Dy2Ni2Sn (space group P4/mbm)
functional: r2SCAN
remark: metallic, and in good metals electrons carry most of the heat
electronic heat conductivity λe at room temperature by the Wiedemann–Franz–Lorenz law: 27 W m-1 K-1
bulk/shear modulus ratio: 2.49
vl: 3.90 km/s
S-wave velocity VS: 1.99 km/s
average elastic wave velocity vm: 2.23 km/s
Debye temperature: 247 K
minimum lattice thermal conductivity κ_min: 0.61 W m-1 K-1

ZrRu4Al3 (space group P4/mmm, no. 123)
functional: r2SCAN
remark: metallic, and in good metals electrons carry most of the heat
electronic heat conductivity λe at room temperature by the Wiedemann–Franz–Lorenz law: 49 W m-1 K-1
bulk/shear modulus ratio: 2.04
vl: 6.44 km/s
S-wave velocity VS: 3.51 km/s
average elastic wave velocity vm: 3.91 km/s
Debye temperature: 480 K
minimum lattice thermal conductivity κ_min: 1.3 W m-1 K-1

NbRhIrPt (space group Pmmm, no. 47)
functional: r2SCAN
remark: metallic, and in good metals electrons carry most of the heat
electronic heat conductivity λe at room temperature by the Wiedemann–Franz–Lorenz law: 42 W m-1 K-1
bulk/shear modulus ratio: 1.87
vl: 5.60 km/s
S-wave velocity VS: 3.13 km/s
average elastic wave velocity vm: 3.49 km/s
Debye temperature: 422 K
minimum lattice thermal conductivity κ_min: 1.1 W m-1 K-1

Ba12PtAu6 (space group R-3, no. 148)
functional: r2SCAN
remark: metallic, and in good metals electrons carry most of the heat
electronic heat conductivity λe at room temperature by the Wiedemann–Franz–Lorenz law: 4.0 W m-1 K-1
bulk/shear modulus ratio: 2.75
vl: 2.24 km/s
S-wave velocity VS: 1.11 km/s
average elastic wave velocity vm: 1.25 km/s
Debye temperature: 105 K
minimum lattice thermal conductivity κ_min: 0.20 W m-1 K-1